Computed values

| Compound | Space group | Functional | Result |
|---|---|---|---|
| KYCu2Sb2 (potassium yttrium copper antimonide) | P-3m1, no. 164 | r2SCAN+rVV10 | states at the Fermi level per eV per atom of its element (Y 4d) 0.55; states at the Fermi level per eV per atom of its element (Cu 3d) 0.044; states at the Fermi level per eV per atom of its element (Sb 5s) 0.009; states at the Fermi level per eV per atom of its element (Sb 5p) 0.16 |
| Ta2Pd9Al | P4/mmm | DFT (r2SCAN) | states at the Fermi level per eV per atom of its element (Ta 5d) 1.81; states at the Fermi level per eV per atom of its element (Pd 4d) 0.25; states at the Fermi level per eV per atom of its element (Al 3p) 0.73 |
| Ti6NS2 | C2/m, no. 12 | DFT (r2SCAN) | states at the Fermi level per eV per atom of its element (Ti 3d) 0.84; states at the Fermi level per eV per atom of its element (N 2p) 0.039; states at the Fermi level per eV per atom of its element (S 3p) 0.063 |
| Y2SnGe2 (yttrium tin germanide) | P4/mbm, no. 127 | DFT (r2SCAN) | states at the Fermi level per eV per atom of its element (Y 4d) 0.49; states at the Fermi level per eV per atom of its element (Sn 5s) 0.064; states at the Fermi level per eV per atom of its element (Sn 5p) 0.32; states at the Fermi level per eV per atom of its element (Ge 4s) 0.050; states at the Fermi level per eV per atom of its element (Ge 4p) 0.17 |
| Mg5AgGa2 | Pbam | DFT (r2SCAN) | states at the Fermi level per eV per atom of its element (Ag 4d) 0.033; states at the Fermi level per eV per atom of its element (Ga 4s) 0.072; states at the Fermi level per eV per atom of its element (Ga 4p) 0.66 |
| Eu4Ge3Si | Pmm2 | DFT (r2SCAN) | states at the Fermi level per eV per atom of its element (Eu 5d) 0.44; states at the Fermi level per eV per atom of its element (Eu 4f) 0.93; states at the Fermi level per eV per atom of its element (Ge 4s) 0.007; states at the Fermi level per eV per atom of its element (Ge 4p) 0.17; states at the Fermi level per eV per atom of its element (Si 3p) 0.18 |
| Rh-Cu-Ga compound Rh5CuGa4 | P4/mmm, no. 123 | DFT (r2SCAN) | states at the Fermi level per eV per atom of its element (Rh 4d) 0.43; states at the Fermi level per eV per atom of its element (Cu 3d) 0.28; states at the Fermi level per eV per atom of its element (Ga 4s) 0.013; states at the Fermi level per eV per atom of its element (Ga 4p) 0.085 |
| Pd8Al2Ge | Immm | DFT (r2SCAN) | states at the Fermi level per eV per atom of its element (Pd 4d) 0.27; states at the Fermi level per eV per atom of its element (Al 3p) 0.28; states at the Fermi level per eV per atom of its element (Ge 4s) 0.092; states at the Fermi level per eV per atom of its element (Ge 4p) 0.43 |
| La5Sn2Si (lanthanum tin silicide) | Pbam, no. 55 | DFT (r2SCAN) | states at the Fermi level per eV per atom of its element (La 5d) 0.66; states at the Fermi level per eV per atom of its element (La 4f) 0.054; states at the Fermi level per eV per atom of its element (Sn 5s) 0.005; states at the Fermi level per eV per atom of its element (Sn 5p) 0.12; states at the Fermi level per eV per atom of its element (Si 3p) 0.11 |
| W7Mn | R-3m | DFT (r2SCAN) | states at the Fermi level per eV per atom of its element (W 5d) 0.37; states at the Fermi level per eV per atom of its element (Mn 3d) 0.64 |
| Zr-Rh-Au compound Zr6RhAu5 | C2/m, no. 12 | DFT (r2SCAN) | states at the Fermi level per eV per atom of its element (Zr 4d) 0.82; states at the Fermi level per eV per atom of its element (Rh 4d) 0.31; states at the Fermi level per eV per atom of its element (Au 5d) 0.10 |
| La2Au3Zn | Fmmm | DFT (r2SCAN) | states at the Fermi level per eV per atom of its element (La 5d) 1.13; states at the Fermi level per eV per atom of its element (La 4f) 0.15; states at the Fermi level per eV per atom of its element (Au 5d) 0.051; states at the Fermi level per eV per atom of its element (Zn 3d) 0.006 |